DFT results

With PET-OMat-S+D3(BJ) (machine-learned potential), we obtain for the neutral magnesium self-interstitial in Zn3MgSeTe3 (Cm, #8) (32-atom supercell, referenced to the pure elements) an E_form of 0.35 eV.
With r2SCAN+SOC, we obtain for a neutral Zr vacancy in Be17Zr2 (R-3m) (38-atom cell, Be-rich) an E_form of 2.66 eV.
Calculations on a neutral missing sulfur atom (next to 2 Hf and 1 Ti) in TiHfS4 (P2_1/m, #11) (36-atom supercell, referenced to the pure elements) with r2SCAN+rVV10 (remark: doubtful: it includes the strain energy of another functional's geometry) yield an E_form of 3.02 eV.
With r2SCAN-L, we obtain for a neutral missing arsenic atom (next to 6 Rh and 3 Ti) in RhTiAs (P31m, #157) (27-atom supercell, referenced to the pure elements) (remark: doubtful: it includes the strain energy of another functional's geometry) an E_form of 1.22 eV.
Calculations on the neutral silver self-interstitial in In2AgAu8 (Immm, #71) (33-atom supercell, referenced to the pure elements) with r2SCAN+SOC (remark: doubtful: it includes the strain energy of another functional's geometry) yield an E_form of 0.14 eV.
With PBEsol, we obtain for a neutral missing oxygen atom in Sc8C3O (R-3m, #166) (48-atom supercell, referenced to the pure elements) an E_form of 6.79 eV.
With r2SCAN, we obtain for a neutral missing sulfur atom in InMo3S3 (P6_3/m, #176) (28-atom supercell, referenced to the pure elements) an E_form of 3.41 eV.
With N12, we obtain for a neutral In interstitial in Co3In2O8 (C2/m) (26-atom cell, from the pure elements) (remark: doubtful: it includes the strain energy of another functional's geometry) an E_form of 1.22 eV.
Calculations on neutral antisite antimony on the rhodium sublattice in RhIrLaSb2 (P4/nmm, #129) (30-atom supercell, referenced to the pure elements) with PET-OMat-S (machine-learned potential) yield an E_form of 1.53 eV.
Calculations on the neutral iridium self-interstitial in IrZr2 (I4/mcm, #140) (supercell of 24 atoms, under zirconium-rich conditions) with PET-OMAD-S (machine-learned potential) yield an E_form of 2.29 eV.
With HSE06, we obtain for a neutral missing sulfur atom in Rh2PtS4 (I4_1/amd, #141) (28-atom supercell, referenced to the pure elements) (remark: doubtful: it includes the strain energy of another functional's geometry) an E_form of 2.28 eV.
With PET-MAD-S 1.6 (machine-learned potential), we obtain for a neutral missing tantalum atom (14-fold site) in WTa8 (I4/mmm, #139) (supercell of 27 atoms, under tungsten-rich conditions) an E_form of 3.28 eV.
Calculations on a neutral Ni vacancy (site 1 of 2) in Y4RuNi3 (P4/mmm) (32-atom cell, from the pure elements) with N12 (remark: doubtful: it includes the strain energy of another functional's geometry) yield an E_form of 1.08 eV.
With r2SCAN, we obtain for a neutral In vacancy (14-fold site) in SrAg4In8 (C2/m) (26-atom cell, from the pure elements) an E_form of 0.48 eV.
Calculations on a neutral Cd vacancy (site 1 of 3) in Mg2Cd3Se2Te3 (Imm2) (30-atom cell, from the pure elements) with PBEsol (remark: doubtful) yield an E_form of 3.04 eV.
Calculations on neutral antisite iodine on the thallium sublattice in TlMoOI4 (P1, #1) (28-atom supercell, referenced to the pure elements) with HSE06 (remark: not the ground state; doubtful: it includes the strain energy of another functional's geometry) yield an E_form of 2.64 eV.
Calculations on a neutral missing lithium atom in LiNa3I4 (Cmmm, #65) (32-atom supercell, referenced to the pure elements) with r2SCAN yield an E_form of 3.75 eV.
Calculations on a neutral missing magnesium atom (site 1 of 2) in Rh4ZrHfMg2 (P4/mmm, #123) (32-atom supercell, referenced to the pure elements) with r2SCAN yield an E_form of 2.57 eV.
With PBEsol, we obtain for a neutral Mg-on-Zr antisite in MgZr2Sn (I4/mmm) (36-atom cell, from the pure elements) an E_form of 0.49 eV.
With PBEsol, we obtain for a neutral missing lanthanum atom (8-fold site) in ZnLa4Mg3 (P4/mmm, #123) (32-atom supercell, referenced to the pure elements) an E_form of 1.64 eV.
With PBEsol, we obtain for a neutral oxygen interstitial in PdPt6V (P4/mmm, #123) (32-atom supercell, referenced to the pure elements) an E_form of 2.92 eV.
With PET-MAD-S 1.6 (machine-learned potential), we obtain for a neutral missing molybdenum atom (4-fold site) in VMo3S4Te4 (Imm2, #44) (24-atom supercell, referenced to the pure elements) (remark: doubtful: it includes the strain energy of another functional's geometry) an E_form of 4.04 eV.
Calculations on neutral antisite arsenic on the germanium sublattice in AgGeAsO5 (C2/c, #15) (32-atom supercell, referenced to the pure elements) with LDA (remark: doubtful: it includes the strain energy of another functional's geometry) yield an E_form of 2.55 eV.
With PET-OMat-S (machine-learned potential), we obtain for a neutral missing selenium atom (site 3 of 3) in Pt2Se3Te (P2/m, #10) (24-atom supercell, referenced to the pure elements) (remark: doubtful: it includes the strain energy of another functional's geometry) an E_form of 1.77 eV.